Simulation summary

monoclinic CdZn2SeTe2 (space group Cm) was studied in r2SCAN meta-GGA, where its min. optical phonon freq. at Γ (imag. as negative) equals 44.15 cm⁻¹.
Within SevenNet-0 (machine-learned potential), orthorhombic YZnSn (space group Ima2) (remark: doubtful: it relaxed to a cell whose proportions differ from the given one's by over 8%) is found to have a min. optical phonon freq. at Γ (imag. as negative) of 35.33 cm⁻¹.
orthorhombic Sn4CSi3 (space group Pmm2) was studied in PET-OMat-S (machine-learned potential), where its min. optical phonon freq. at Γ (imag. as negative) equals 38.23 cm⁻¹.
Within GFN1-xTB (tight binding), SiGe (space group P21/m) (-2.4% biaxial strain in the (001) plane) is found to have a min. optical phonon freq. at Γ (imag. as negative) of 64.06 cm⁻¹.